First-principles data

low-density amorphous InGaZnO4 (5.24 g/cm³), O atom (bonded to 2 Ga and 1 Zn at 1.84 to 1.99 Å), defect-free, quenched sample 2 by DFT-r2SCAN (remark: such values missed their lab check; a learned potential made the glass) => quadrupole coupling C_Q of ¹⁷O 5.51 MHz, field-gradient asymmetry η 0.32
amorphous In-Ga-Zn oxide (In:Ga:Zn = 10:1:1), O atom (bonded to 3 In and 1 Ga; 3.75 Å from the defect) at interstitial H (charge +1; as a hydroxyl; nearest metals In at 2.6 Å, In at 2.6 Å, In at 3.0 Å, In at 3.1 Å and In at 3.2 Å) by DFT-r2SCAN (remark: such values missed their lab check; a learned potential made the glass; includes a lasting rearrangement of the glass) => quadrupole coupling C_Q of ¹⁷O 1.75 MHz, field-gradient asymmetry η 0.34
amorphous In-Zn mixed oxide with a molar In-to-Zn ratio of 5:1, O atom (bonded to 4 In at 2.13 to 2.25 Å), defect-free, quenched sample 1 by r²SCAN with semicore states (remark: such values missed their lab check; a learned potential made the glass) => quadrupole coupling C_Q of ¹⁷O -1.34 MHz
amorphous InGaZnO_x (In/Ga/Zn molar ratio 5/1/3), O atom (bonded to 1 In, 1 Ga and 2 Zn; 3.95 Å from the defect) at an O vacancy holding two H (charge +2; as one H on metal and a hydroxyl; the missing O was bonded to 2 In and 1 Zn; nearest metals In at 2.0 Å, In at 2.1 Å, Zn at 2.3 Å, In at 3.2 Å and Zn at 3.3 Å) by LAK on r²SCAN geometries (remark: such values missed their lab check; a learned potential made the glass) => quadrupole coupling C_Q of ¹⁷O -2.53 MHz
amorphous InGaZnO_x (In/Ga/Zn molar ratio 1/3/2), O atom (bonded to 3 Ga; 2.75 Å from the defect) at an O vacancy holding two H (charge +2; as one H on metal and a hydroxyl; the missing O was bonded to 1 Ga and 3 Zn; nearest metals Ga at 1.7 Å, Zn at 2.1 Å, Zn at 2.2 Å, Zn at 2.7 Å and Ga at 3.0 Å) by HSE06 on r²SCAN geometries (remark: such values missed their lab check; a learned potential made the glass; includes a lasting rearrangement of the glass) => quadrupole coupling C_Q of ¹⁷O 5.27 MHz
amorphous In-Ga-Zn oxide (In:Ga:Zn = 1:3:6), O atom (bonded to 1 Ga and 2 Zn; 3.56 Å from the defect) at interstitial H (charge -1; as a hydroxyl; nearest metals Ga at 2.4 Å, Zn at 2.5 Å, Zn at 2.6 Å, Zn at 2.7 Å and Ga at 2.9 Å) by LAK on r²SCAN geometries (remark: such values missed their lab check; a learned potential made the glass; metals trap two of the electrons, and in HSE06 such forms are almost never as stable as charge +1; includes a lasting rearrangement of the glass; the sign means little, as η is near 1) => quadrupole coupling C_Q of ¹⁷O -4.51 MHz
amorphous In-Ga mixed oxide with a molar In-to-Ga ratio of 3:1, O atom (bonded to 2 In and 1 Ga at 1.82 to 2.22 Å), defect-free, quenched sample 4 by HSE06 on r²SCAN geometries (remark: such values missed their lab check; a learned potential made the glass) => quadrupole coupling C_Q of ¹⁷O 3.96 MHz
amorphous InGaZnO_x (In/Ga/Zn molar ratio 2/1/1), O atom (neighbours In at 2.13 Å (which has 5 O), In at 2.16 Å (5 O), Ga at 2.20 Å (5 O), In at 2.33 Å (5 O); 2.44 Å from the defect) at an O vacancy (charge +2; the missing O was bonded to 4 In; nearest metals In at 2.1 Å, In at 2.5 Å, In at 2.6 Å, In at 2.7 Å and Zn at 3.6 Å) by LAK on r²SCAN geometries (remark: such values missed their lab check; a learned potential made the glass) => quadrupole coupling C_Q of ¹⁷O 3.53 MHz, field-gradient asymmetry η 0.66